Compound & Space group & System & experimental value & Theory & Remark & Result \\
\hline
L12 MgAg3 & Pm-3m, no. 221 & +1.5% (001) biaxial strain & - & DFT (PBEsol) & - & lowest optical phonon at the zone centre (negative if imaginary) 100.6 cm⁻¹ \\
Ge2ZrHfO6 & Pmm2, no. 25 & - & - & HSE06@PBE & - & calculated band gap 2.42 eV \\
Ba2Ge2Se3Te3 & Cm, no. 8 & - & - & AM05 & doubtful: it includes the strain energy of another functional's geometry & formation energy -0.70 eV/atom \\
SnGeO4 & Cmmm, no. 65 & at p = 2.5 GPa & - & rigid-ion Morse (force field) & without LO-TO splitting & highest zone-center phonon 931 cm-1 \\
Zr4NbN5 & R-3m & - & - & DFT-LDA & - & calculated band gap 0.00 eV \\
2H-gallium monoarsenide & - & in the AlAs lattice & unstrained GaAs (zincblende, F-43m): bulk modulus = 75.3 GPa & DFT (PBEsol) & - & bulk modulus 66 GPa \\
Al2GaAs3 & I-4m2, no. 119 & - & - & HSE06@PBE & - & calculated band gap 2.02 eV \\
SrSi2 (strontium disilicide) & R-3m, no. 166 & - & - & DFT (PBEsol) & - & density of states within about 0.2 eV of the Fermi level 0.228 states/eV per atom; mean Fermi velocity 4.456 10⁵ m/s; shear modulus (Hill average) 43.05 GPa; Young's modulus (Hill average) 104.3 GPa; elastic constant C11 119.6 GPa; elastic constant C12 38.04 GPa \\